First-principles data

formula & space group & system & theory & formation energy [eV] \\
\hline
Mg$_3$NiO$_4$ & #221 & neutral oxygen vacancy, O-rich & r2SCAN+U & 6.05 \\